According to r2SCAN, Zr6Zn23B [No. 225] has an enthalpy of formation of -0.35 eV atom⁻¹.

According to r2SCAN, TiCu7Al5 [No. 44] has an enthalpy of formation of -0.26 eV atom⁻¹.

At the r2SCAN level, Nb2Ir2InSb [No. 122] shows an enthalpy of formation of -0.60 eV atom⁻¹.

At the r2SCAN level, Fe3Pt [No. 139] shows an enthalpy of formation of -0.16 eV atom⁻¹.

At the r²SCAN+rVV10 level, GdSbI6 [No. 5] shows an enthalpy of formation of -0.98 eV atom⁻¹.

At the r²SCAN+rVV10 level, Cu2SnI4 [No. 12] shows an enthalpy of formation of -0.28 eV atom⁻¹.

At the r2SCAN level, SrVRuAs2 [No. 119] shows an enthalpy of formation of -0.77 eV atom⁻¹.

At the r²SCAN+rVV10 level, Pd2HfTe3 [No. 11] shows an enthalpy of formation of -0.62 eV atom⁻¹.

At the r2SCAN level, Cs2Ti6O13 [No. 12] shows an enthalpy of formation of -3.16 eV atom⁻¹.

At the r²SCAN+rVV10 level, Rb3PmTb2Te6 [No. 12] shows an enthalpy of formation of -1.66 eV atom⁻¹.

At the r2SCAN level, Sc2Co2In [No. 65] shows an enthalpy of formation of -0.34 eV atom⁻¹.

According to r2SCAN, Er3AlC [Pm-3m] has an enthalpy of formation of -0.57 eV atom⁻¹.

According to r2SCAN, LaRh2SnSb [No. 129] has an enthalpy of formation of -0.91 eV atom⁻¹.

At the r²SCAN+rVV10 level, KNa2Bi [No. 225] shows an enthalpy of formation of -0.53 eV atom⁻¹.

According to r²SCAN+rVV10, BaAg2GeSe2S2 [No. 5] has an enthalpy of formation of -0.88 eV atom⁻¹.

According to r²SCAN+rVV10, NpI4 [No. 15] has an enthalpy of formation of -1.09 eV atom⁻¹.

According to r2SCAN, CoGe4 [P3121] has an enthalpy of formation of 0.10 eV atom⁻¹.

According to r2SCAN, Rh2ZnIn5 [No. 84] has an enthalpy of formation of -0.39 eV atom⁻¹.

At the r2SCAN level, Zr5Mn4Ir [No. 123] shows an enthalpy of formation of -0.19 eV atom⁻¹.

At the r2SCAN level, Mg2Ag2Ga3 [C2/m] shows an enthalpy of formation of -0.08 eV atom⁻¹.

At the r2SCAN level, YMgSn2 [P4/mmm] shows an enthalpy of formation of -0.51 eV atom⁻¹.

According to r²SCAN+rVV10, Ga2SnBr6 [No. 146] has an enthalpy of formation of -0.83 eV atom⁻¹.

At the r2SCAN level, Eu3Mg5Ge5 [No. 62] shows an enthalpy of formation of -0.58 eV atom⁻¹.

According to r2SCAN, Rb4Mg3H10 [No. 139] has an enthalpy of formation of -0.33 eV atom⁻¹.

At the r²SCAN+rVV10 level, CsAmCdPo3 [No. 63] shows an enthalpy of formation of -0.95 eV atom⁻¹.

According to r2SCAN, La2YIr9 [No. 166] has an enthalpy of formation of -0.57 eV atom⁻¹.

At the r2SCAN level, ScHfAs2 [R-3m] shows an enthalpy of formation of -1.37 eV atom⁻¹.

At the r2SCAN level, Yb(IO3)3 [No. 14] shows an enthalpy of formation of -0.96 eV atom⁻¹. As measured, Yb(IO3)3 (phase not stated) has a formation enthalpy of -322 kcal/mol (298.15 K).

According to r2SCAN, Pd8Ag [No. 139] has an enthalpy of formation of 0.00 eV atom⁻¹.

At the r2SCAN level, Ta14V [No. 136] shows an enthalpy of formation of -0.01 eV atom⁻¹.

At the r2SCAN level, La2MnIr4Ge3 [No. 115] shows an enthalpy of formation of -0.83 eV atom⁻¹.

According to r²SCAN+rVV10, C4H14CaN2O7 [No. 2] has an enthalpy of formation of -0.94 eV atom⁻¹.